{"compound": "adsorbate-free Ru(0001)", "system": "band of the O-C stretch of CH3 bonded to O (one mode per cell) at the reacting site before the step OMe* + H* → MeOH (earlier: MeOH dissociates at a bond to H), supercell cross-section 1.0 nm²", "method": "r2SCAN+rVV10", "remark": "not checked against measurements", "infrared band strength per cell for out-of-plane polarisation [km/mol]": 57}
{"compound": "diamond(111) with 1 ML of H (one on each surface C atom)", "system": "band of the antisymmetric Si-C stretch of CH3 bonded to Si (2 modes per cell) at the reacting site after the step C-H* + SiMe3(NMe2) → C-SiMe3* + HNMe2, supercell cross-section 0.9 nm²", "method": "r2SCAN+rVV10", "remark": "not checked against measurements; the product may have lower forms", "infrared band strength per cell for out-of-plane polarisation [km/mol]": 0.0}
{"compound": "adsorbate-free Al(111)", "system": "band of the C-C stretch of CH bonded to two C (mixed with the bend of CH bonded to two C; the highest in wavenumber of 4 such; one mode per cell) at the reacting site after the step RuCp2 → Ru(C5H5)* + C5H5*, supercell cross-section 1.1 nm²", "method": "r2SCAN+rVV10", "remark": "not checked against measurements; the product may have lower forms", "infrared band strength per cell for out-of-plane polarisation [km/mol]": 0.0}
{"compound": "H/Si(100)-(2×1) at 1 ML coverage (one H on each dimerized Si)", "system": "band of the C-C stretch of CH bonded to two C and Hf (mixed with the bend of CH bonded to two C and Hf; C-C stretch of CH3 bonded to C; the 3rd highest in wavenumber of 3 such; one mode per cell) at the reacting site after the step Si-H* + Hf(MeCp)2Me(OMe) → Si-Hf(MeCp)2(OMe)* + CH4, supercell cross-section 1.2 nm²", "method": "PBEsol", "remark": "not checked against measurements; the product may have lower forms; rough, from few k-points", "integrated IR absorption intensity per cell, summed over both in-plane polarisations [km/mol]": 0.7}
{"compound": "α-cristobalite SiO2(101) with 4.9 single silanols per nm²", "system": "band of the O-H stretch of OH bonded to Hf (the lower in wavenumber of 2 such; one mode per cell) at the reacting site after the step Hf-O-H* + SiH(NMe2)3 → Hf-O-SiH(NMe2)2* + HNMe2 (earlier: HfCl4 binds at O-H and loses Cl as HCl, then H2O replaces the grafted group's Cl with OH, releasing HCl (three times)), 1.6 nm² cell", "method": "rev-vdW-DF2", "remark": "not checked against measurements; the product may have lower forms", "infrared band strength per cell for out-of-plane polarisation [km/mol]": 6.5}
{"compound": "(10-10) surface of GaN with one NH2 group bonded to each outermost gallium and one hydrogen atom to each outermost nitrogen", "system": "band of the antisymmetric Si-C stretch of CH3 bonded to Si (mixed with the rock of CH3 bonded to Si; 2 modes per cell) at the reacting site after the step N-H* + SiMe3(NMe2) → N-SiMe3* + HNMe2, supercell cross-section 1.0 nm²", "method": "rev-vdW-DF2", "remark": "not checked against measurements; the product may have lower forms", "infrared band strength per cell for out-of-plane polarisation [km/mol]": 1.9}
{"compound": "hydroxylated monoclinic HfO2(-111), with 2.3 terminal OH and 2.3 bridging OH per nm²", "system": "band of the Hf-O stretch of O bonded to Hf and Si (the higher in wavenumber of 2 such; one mode per cell) at the reacting site after the step O-H* + SiH3(NSi2H6) → O-SiH3* + disilazane, 1.3 nm² cell", "method": "rev-vdW-DF2", "remark": "not checked against measurements; the product may have lower forms", "infrared band strength per cell for out-of-plane polarisation [km/mol]": 17}
{"compound": "β-Si3N4(0001) with 6.0 NH2 and 6.0 NH per nm²", "system": "band of the Si-N stretch of NH2 bonded to Hf and Si (4 modes per cell) at the reacting site after the step N-H* + Hf(OMe)4 → N-Hf(OMe)3* + MeOH, 1.5 nm² cell", "method": "rev-vdW-DF2", "remark": "not checked against measurements; the product may have lower forms", "infrared band strength per cell for out-of-plane polarisation [km/mol]": 230}
{"compound": "zinc-blende ZnS(110), with one H2S for each top Zn, a third of them split into SH and H", "system": "band of the bend of SH bonded to three Zn (the lower in wavenumber of 2 such; one mode per cell) at the reacting site after the step S-H* + HfCl4 → S-HfCl3* + HCl, 1.2 nm² cell", "method": "r2SCAN+rVV10", "remark": "not checked against measurements; the product may have lower forms; less sure, as it couples to atoms that were held", "infrared band strength per cell for out-of-plane polarisation [km/mol]": 2.0}
{"compound": "bare Mo(110)", "system": "band of the scissor of CH2 bonded to C and three Mo (one mode per cell) at the reacting site after the step ZnEt2 → ZnEt* + Et*, 1.1 nm² cell", "method": "r2SCAN+rVV10", "remark": "not checked against measurements; the product may have lower forms", "infrared band strength per cell for out-of-plane polarisation [km/mol]": 0.9}
{"compound": "clean β-Ga2O3(010) surface", "system": "band of the skeletal bend at N bonded to two C and two Ga (mixed with the Ga-N stretch of N bonded to two C and two Ga; skeletal bend at Ga bonded to N and three O; one mode per cell) at the reacting site after the step SiMe3(NMe2) → SiMe3* + NMe2*, supercell cross-section 1.4 nm²", "method": "PBEsol", "remark": "not checked against measurements; the product may have lower forms", "infrared band strength per cell for out-of-plane polarisation [km/mol]": 14}
{"compound": "clean α-Al2O3(0001) surface", "system": "band of the Hf-Cl stretch of Cl bonded to Hf (mixed with the motion of the slab's own bonds; 2 modes per cell) at the reacting site after the step HfCl4 → HfCl3* + Cl*, supercell cross-section 1.4 nm²", "method": "r2SCAN+rVV10", "remark": "not checked against measurements; other bonds also changed, which the equation doesn't show; the product may have lower forms; less sure, as it couples to atoms that were held", "infrared band strength per cell for out-of-plane polarisation [km/mol]": 20}
{"compound": "adsorbate-free Ir(111)", "system": "band of the symmetric Mo-F stretch of F bonded to Ir and Mo (mixed with the skeletal bend at Mo bonded to five F and Ir; the higher in wavenumber of 2 such; one mode per cell) at the reacting site after the step MoF6 → MoF5* + F*, supercell cross-section 1.0 nm²", "method": "PBEsol", "remark": "not checked against measurements; the product may have lower forms", "infrared band strength per cell for out-of-plane polarisation [km/mol]": 1.9}
{"compound": "bare (110) face of AlAs", "system": "band of the C-C stretch of CH3 bonded to C (the lower in wavenumber of 2 such; one mode per cell) at the reacting site after the step AsH2C(CH3)3(g) → AsHC(CH3)3* + H* (at two bonded surface atoms (bare Al and bare As)), supercell cross-section 1.4 nm²", "method": "PBEsol", "remark": "not checked against measurements; the product may have lower forms", "infrared band strength per cell for out-of-plane polarisation [km/mol]": 1.1}
{"compound": "uncovered hexagonal La2O3(0001)", "system": "band of the rock of CH3 bonded to N (mixed with the antisymmetric N-C stretch of CH3 bonded to N; the 3rd highest in wavenumber of 4 such; one mode per cell) at the reacting site after the step SiMe3(NMe2) → SiMe3* + NMe2*, supercell cross-section 1.2 nm²", "method": "r2SCAN+rVV10", "remark": "not checked against measurements; the product may have lower forms", "infrared band strength per cell for out-of-plane polarisation [km/mol]": 0.1}
{"compound": "a-InGaZnO4 terminated by OH at an areal density of 6.9 nm⁻²", "system": "band of the Mo-O stretch of O bonded to Ga and Mo (mixed with the Ga-O stretch of O bonded to Ga and Mo; bend of OH bonded to two Zn; one mode per cell) at the reacting site before the step O-MoO2Cl* + H2O → O-MoO2(OH)* + HCl (earlier: MoO2Cl2 binds at O-H and loses Cl as HCl), supercell cross-section 1.2 nm²", "method": "PBEsol", "remark": "not checked against measurements; one small patch, and a learned potential made the glass; rough, from few k-points", "integrated IR absorption intensity per cell, summed over both in-plane polarisations [km/mol]": 770}
{"compound": "clean Si0.25Ge0.75(001)-2×1", "system": "band of the bend of SiH bonded to two Ge and Si (2 modes per cell) at the reacting site after the step AsH3(g) → AsH2* + H* (at the two atoms of one dimer (bare Si and bare Si)), 2.5 nm² cell", "method": "PBEsol", "remark": "not checked against measurements; the product may have lower forms", "infrared band strength per cell for out-of-plane polarisation [km/mol]": 0.2}
{"compound": "clean TiN(100)", "system": "band of the Ti-O stretch of O bonded to Mo and Ti (mixed with the Mo-O stretch of O bonded to Mo and Ti; the higher in wavenumber of 2 such; one mode per cell) at the reacting site after the step MoO2Cl2 → MoO2Cl* + Cl*, supercell cross-section 1.2 nm²", "method": "rev-vdW-DF2", "remark": "not checked against measurements; the product may have lower forms", "infrared band strength per cell for out-of-plane polarisation [km/mol]": 6.7}
{"compound": "clean AlN(10-10)", "system": "band of the C-H stretch of CH3 bonded to N (the highest in wavenumber of 6 such; one mode per cell) at the reacting site after the step Hf(NMe2)4 → Hf(NMe2)3* + NMe2*, supercell cross-section 0.9 nm²", "method": "HSE06-D3(BJ)", "remark": "not checked against measurements; this method's intensities are noisy here, and weak ones by twofold or more; the product may have lower forms", "infrared band strength per cell for out-of-plane polarisation [km/mol]": 0.6}
{"compound": "adsorbate-free Rh(111)", "system": "band of the skeletal bend at CH bonded to two C and Rh (mixed with the antisymmetric Rh-C stretch of CH bonded to two C and Rh; Rh-C stretch of CH bonded to two C and Rh; the 3rd highest in wavenumber of 3 such; one mode per cell) at the reacting site after the step RuCp2 → Ru(C5H5)* + C5H5*, supercell cross-section 1.0 nm²", "method": "rev-vdW-DF2", "remark": "not checked against measurements; the product may have lower forms", "infrared band strength per cell for out-of-plane polarisation [km/mol]": 0.0}
{"compound": "Si0.5Ge0.5(100) bearing OH at the Si end and H at the Ge end of each dimer, zigzagging along the dimer row", "system": "band of the antisymmetric deformation of CH3 bonded to N (12 modes per cell) at the reacting site after the step O-H* + Hf(NMe2)4 → O-Hf(NMe2)3* + HNMe2, supercell cross-section 1.2 nm²", "method": "PBEsol", "remark": "not checked against measurements; one random arrangement of the alloy; the product may have lower forms", "infrared band strength per cell for out-of-plane polarisation [km/mol]": 34}